First-principles data

crystal, symmetry, system, method, remark, result, observed
La2Ru3Fe, "R-3m, No. 166", "barium atom occupying a lanthanum lattice site (Ba_La), 1 in 8", DFT-PBEsol, -, energy of substitution 1.8 eV, -
HfS2, "Fd-3m, No. 227", "neutral interstitial oxygen (O_i), 24-atom cell", HSE12s, -, calculated largest energy gap near the Fermi level 1.703 eV; calculated HOMO-LUMO gap 1.703 eV, undoped HfS2 (P-3m1): band gap = 1.9 eV
RbAmO2F2, "R-3m, No. 166", -, DFT-PBEsol, -, heat of formation -2.8 eV/atom, -
Pt2Al3, "P-3m1, No. 164", "zirconium atom occupying an aluminum lattice site (Zr_Al) (6-fold site), 1 in 18", DFT-r2SCAN, -, D(E) averaged from about 0.4 eV below to about 0.4 eV above EF 0.216 states/eV per atom, -
SnGe5Si2, I-4, "Sb substituting for Sn, 1 in 5", PET-OMAD-S (machine-learned potential), -, energy of substitution 0.4 eV, -
Ni4InSb (110) surface, "Cmcm, No. 63", 10.9 Å film, v2-sregTM, -, workfunction 4.5 eV, -
NiZn2Al6 (10-10) surface, "P-62m, No. 189", 11.9 Å film, DFT-PBEsol, -, workfunction 4.5 eV, -
MgZn5S5Se, "P3m1, No. 156", -, r2SCAN+D3(BJ)-ATM, -, calculated largest energy gap near the Fermi level 2.244 eV; calculated HOMO-LUMO gap 2.244 eV, -
MnFe2Ni3 (100) surface, "P4/nmm, No. 129", 3.5 Å film, PET-OMat-S (machine-learned potential), -, surface formation energy 2.2 J/m², -
NbMoSe4, "R3m, No. 160", "neutral native niobium interstitial (Nb_i), 24-atom cell", r2SCAN+D3(BJ), -, largest atomic shift in the host crystal 0.163 Å, -
ScTiNi4Al2, "P4/mmm, No. 123", "tungsten atom occupying a titanium lattice site (W_Ti), 1 in 4", DFT-HSE06, -, energy of substitution 1.7 eV, -
Ca4Ag2Ga (10-11) surface, "R-3m, No. 166", 13.1 Å film, r2SCAN+D3(BJ), -, surface formation energy 0.8 J/m², -
Nb3Ni, Pm-3n, "neutral Ni vacancy, 32-atom cell", HSEsol, -, D(E) averaged from about 0.4 eV below to about 0.4 eV above EF 0.831 states/eV per atom, -
Y3Ag3Si2Ge, "P-62m, No. 189", -, DFT-PBEsol, -, atomic volume 20 Å³ per atom, -
Ta5Pd (010) surface, "Cmmm, No. 65", 6.7 Å film, DFT-PBEsol, -, workfunction 4.7 eV, -
ScWO4, Cmmm, "(010) surface, 10.4 Å film", DFT-r2SCAN, -, surface formation energy 0.8 J/m², -
rutile VO2 (101) surface, -, 9.5 Å film, HSE03, doubtful: it includes the strain energy of another functional's geometry, surface formation energy 0.9 J/m², -
Nb3Mo2CrN6, "C2/m, No. 12", -, DFT-PBEsol, not the ground state; doubtful, a-axis lattice constant 12.30 Å; cell parameter along the b axis 2.851 Å; lattice parameter c 7.488 Å; volumetric mass density 8.476 g/cc; mean nearest-neighbor separation 2.126 Å; conventional unit cell angle β 115.2 °, -
Sr2AuIn6, P-3m1, "Sn substituting for In, 1 in 36", DFT-r2SCAN, -, D(E) averaged from about 0.4 eV below to about 0.4 eV above EF 0.468 states/eV per atom, -
HfCu4Zn, "F-43m, No. 216", "neutral hafnium vacancy (V_Hf), 24-atom cell", DFT-r2SCAN, -, mean radial shift ⟨Δr⟩ of the defect's first neighbours (negative if inward) -0.033 Å; largest atomic shift in the host crystal 0.180 Å, -
AgHg2TlS4, "I-42m, No. 121", "antimony atom occupying a mercury lattice site (Sb_Hg), 1 in 8", MS0, doubtful: it includes the strain energy of another functional's geometry, energy of substitution 1.1 eV, -
MgWO4, "C2/c, No. 15", "2D sheet, 2 layers", vdW-DF-cx, -, CBM depth below vacuum 4.2 eV, -
Ta5Mo4Pt (101) surface, "P4/mmm, No. 123", 9.5 Å film, HISS, doubtful: it includes the strain energy of another functional's geometry, surface formation energy 3.4 J/m², -
CsRbHCl (11-20) surface, "R3m, No. 160", 9.1 Å film, r2SCAN+D3(BJ), -, IP 3.8 eV, -
LaPtGe3, P2/m, "(110) surface, 12.0 Å film", DFT-PBEsol, -, workfunction 3.8 eV, -
In7As2Sb5, "C2/m, No. 12", "neutral indium vacancy (V_In) (site 1 of 4), 42-atom cell", DFT-PBEsol, -, D(E) averaged from about 0.4 eV below to about 0.4 eV above EF 0.472 states/eV per atom, -
Ta2Nb2Mn, "I4/mmm, No. 139", -, DFT-r2SCAN, -, a-axis lattice constant 3.173 Å; lattice parameter c 16.32 Å, -
TaMn2Si, "Fm-3m, No. 225", "zinc atom occupying a silicon lattice site (Zn_Si), 1 in 8", DFT-PBEsol, -, energy of substitution 1.9 eV, -
Hf2TiTe6, R-3, "sheet, 2 layers", rVV10, doubtful, workfunction 4.9 eV, -
Cd4HgSeTe4, "Cm, No. 8", "gallium atom occupying a cadmium lattice site (Ga_Cd) (site 4 of 4), 1 in 12", MACE-MPA-0 (machine-learned potential), -, energy of substitution 0.6 eV, -
MgLaNi2Si2, P-3m1, "(11-20) surface, 6.1 Å film", DFT-PBEsol, -, workfunction 4.0 eV, -
Rh2AgZn3, "P4/mmm, No. 123", "neutral silver antisite on the rhodium site (Ag_Rh), 24-atom cell, from the pure elements", r2SCAN+SOC, -, defect formation energy 0.8 eV, -